gaseous WCl5(NCMe), NCMe: acetonitrile | PBE0-D3(BJ) | total dipole moment: 8.55 D | E_HOMO: -6.37 eV | calculated energy difference between the LUMO and the HOMO: 2.37 eV | ZPE: 141.6 kJ/mol | standard molar entropy at 298 K: 517 J/(mol K) | strongest IR band position (harmonic): 372 cm⁻¹
amorphous InGaZnO4 quenched at 270 K/ps, O atom (bonded to 1 In, 1 Ga and 1 Zn at 1.82 to 2.11 Å), quenched sample no. 5, free of defects | r²SCAN (remark: such values missed their lab check; a learned potential made the glass) | ¹⁷O quadrupolar coupling constant C_Q: 4.74 MHz | asymmetry η_Q of the quadrupole coupling tensor: 0.42
Mg and Hf co-doped wurtzite AlN (25% and 25% of cation sites, respectively), no applied stress, one SQS realization with cell contents Al24Mg12Hf12N48 | LDA | open-circuit longitudinal sound velocity along the c axis: 6.48 km/s
gaseous Hf(NH2)(NMe2), name: amido(dimethylamido)hafnium | ωB97M-V//ωB97X-D3(BJ) | spin multiplicity of the ground state: 1
gaseous InMe2(NSi2H6), name: (disilylamido)dimethylindium | binary-encounter-Bethe (BEB) theory on Hartree-Fock orbitals with an ωB97M-V threshold (remark: not checked against measurements) | total ionisation cross section σ_ion for 70 eV electrons: 19.9 Å² | total ionisation cross section σ_ion for 100 eV electrons: 19.1 Å² | total ionisation cross section σ_ion for 200 eV electrons: 15.0 Å² | total ionisation cross section σ_ion for 500 eV electrons: 8.80 Å² | total ionisation cross section σ_ion for 1000 eV electrons: 5.34 Å²
Rh [Fm-3m, No. 225], freestanding 1.14 nm (100) film, 6 atomic layers thick, [011] transport direction, T = 300 K | RPBE on rescaled r²SCAN geometries (remark: not checked against measurements) | ballistic conductance per unit width: 26.9 G₀/nm | area-specific ballistic conductance G_bal/A: 1.80 ×10¹⁵ S/m² | (G_bal/A)/(G_bal/A)_bulk: 0.797 | conductivity normalised by its bulk value at the same constant τ: 0.618
amorphous oxide with a metal composition of In:Ga:Zn = 1:4:1, O atom (bonded to 3 Ga; to 3 Ga and 1 Zn without the defect; 2.95 Å from the defect) at an O vacancy holding two H (charge 0; as two H on metals; the missing O was bonded to 1 In and 2 Ga; nearest metals Ga at 2.1 Å, Ga at 2.4 Å, In at 2.5 Å, Ga at 2.9 Å and Ga at 3.3 Å) | HSE06 on r²SCAN geometries (remark: such values missed their lab check; a learned potential made the glass) | ¹⁷O quadrupolar coupling constant C_Q: 4.30 MHz
4H-SiC, F_i-F_i associate, 4H polytype, charge -1, spin 1/2, about Cs symmetry, nucleus: C with 3 Si at 1.81 to 1.86 Å, with the most spin | HSE06 (remark: this charge is never the stable one) | isotropic ¹³C hyperfine coupling constant: 83.4 MHz | axial component b of the carbon-13 hyperfine tensor (A∥ = a + 2b): 69.5 MHz | N↑ − N↓ in the atom's Voronoi cell: 0.711 electrons | s-orbital spin population in the atom's PAW sphere: 0.025 electrons | N_p↑ − N_p↓ in the atom's PAW sphere: 0.389 electrons
atomic Cl adsorbed on bare monoclinic HfO2(-111), adsorbate loading of 0.76 per nm² | r²SCAN+rVV10 | length of the shortest adsorbate-to-surface Cl-Hf bond: 2.53 Å
hydroxylated monoclinic ZrO2(-111), with 2.3 terminal OH, 2.3 bridging OH and 2.3 H2O per nm², reaction O-H* + GaMe3 → O-GaMe2* + CH4 (first ligand exchange), 1.33 nm² cell | RPBE//r²SCAN+rVV10 (remark: not checked against measurements) | energy change on going from the separated reactants to the separated products: -1.32 eV | reaction energy ΔE, separated reactants → adsorbed products (before desorption): -1.17 eV | desorption energy of the gas-phase product: -0.14 eV
Al(N(CH3)2)Br2 adsorbed on Al-terminated Al3Ta(110) | detailed balance with unit sticking on r²SCAN+rVV10//rev-vdW-DF2 (remark: the same calculation in rev-vdW-DF2 missed its lab check on binding energies) | log₁₀ of the desorption rate coefficient in s⁻¹ at 200 °C: -12.5 | log₁₀ of the desorption rate coefficient in s⁻¹ at 300 °C: -7.1 | log₁₀ of the desorption rate coefficient in s⁻¹ at 400 °C: -3.4
otherwise hydrogen-terminated Si(001) 2x1 surface with rebonded SB-type steps, reaction Ge2H6(g) → GeH3* + GeH3* (dissociative adsorption) at the two atoms of the upper terrace's last dimer (bare Si and bare Si), 4.73 nm² surface cell | transition-state theory on rev-vdW-DF2//r²SCAN+rVV10 (remark: r2SCAN+rVV10 missed its lab check on barriers) | common logarithm of the rate constant in s⁻¹ for the adsorbed reactant to cross the barrier at 800 °C: 10.5 | common logarithm of the rate constant in s⁻¹ for the adsorbed reactant to cross the barrier at 1000 °C: 10.8
first transition state in the aqueous cleavage of the Si-C bond of Si(OH)3-CH3 (a cluster model of a low-k organosilicate) by OH⁻, 3 further explicit waters, etchant at 1 mol/L, associative path; at this point: Si-O forms | ωB97M-V/SMD//B3LYP-D4 | Wiberg bond order (WBO) of the silicon–carbon bond to the leaving group: 0.78 | IAO net charge q(Si) of the central atom: 1.80 e | intrinsic atomic orbital (IAO) charge of the departing carbon: -0.93 e | bond order (Wiberg) of the nascent Si–O bond: 0.20
the (103)[010] symmetric tilt grain boundary in β-Sn | r²SCAN (remark: r2SCAN puts another bulk phase lower; may depend on the cell's size) | smallest Sn-Sn interatomic spacing: 2.99 Å
cyclo[C(CC)CHCHC(CH2)CHCH]* → cyclo[C(CC)CHCHC(CH)CHCH]* + H* on Ru(0001) | r²SCAN+rVV10//rev-vdW-DF2 (remark: not checked against measurements) | Δ_rE for separately adsorbed species: -0.05 eV
AlN(10-10), with one NH2 on each top Al and one H on each top N, reaction N-AlMeCl* + NH3 → N-AlCl(NH2)* + CH4 (co-reactant's ligand exchange; following N-H* + AlMe2Cl → N-AlMeCl* + CH4; the grafted Al is bonded to one N and one NH2 of the surface), 0.93 nm² cell | RPBE//r²SCAN+rVV10 (remark: r2SCAN+rVV10 missed its lab check on barriers) | E_a from the adsorbed state: 1.48 eV | apparent activation energy (TS relative to the separated reactants): 1.54 eV | reverse barrier from the adsorbed products: 2.44 eV | overall reaction barrier, maximum energy rise from any state to a subsequent state, including product desorption: 1.54 eV